Within r²SCAN, a fluorine–silicon defect pair (F_{i}–Si_{Ga}) in wurtzite gallium nitride (charge 0, Cs symmetry, local vibrational mode: the 8th highest of 10 found about its light atoms, in a phonon gap) (remark: further local modes may be missing) is found to have an angle between the c axis and the displacement of the defect Si atom of 90 °.
Al on Si's site in Ni3Si (Pm-3m) was studied in r²SCAN, where its Bader charge on Al equals 2.12 e, its μ(Al) equals 0.02 μB, its defect relaxation volume equals 2.1 Å³ and its minimum Al-Ni distance equals 2.48 angstrom.
Within r2SCAN on HSE06 geometries, a vacancy–scandium defect pair (v_{Al}–Sc_{Al}) in 2H-aluminum nitride (charge -1, spin 1, about Cs symmetry, nucleus: N with 3 Al at 1.87 to 1.89 Å, with the most spin, mean of 2 alike) (remark: in a test radical the isotropic part was over 25% off the all-electron value) is found to have a ¹⁴N isotropic hyperfine coupling constant of 25.4 MHz and a ¹⁴N dipolar HFCC A_dip (A∥ = A_iso + 2A_dip) of 17.7 MHz.
An O atom (bonded to 2 In and 1 Zn; 3.63 Å from the defect) at interstitial H (charge +1; as a hydroxyl; nearest metals Zn at 2.4 Å, Zn at 2.5 Å, Zn at 2.5 Å, In at 2.6 Å and In at 3.0 Å) in a-InGaZnO (In:Ga:Zn = 2:1:2) was studied in HSE06 on r2SCAN geometries (remark: such values missed their lab check; a learned potential made the glass; includes a lasting rearrangement of the glass), where its ¹⁷O quadrupole coupling C_Q (eQV_zz/h) equals 5.49 MHz.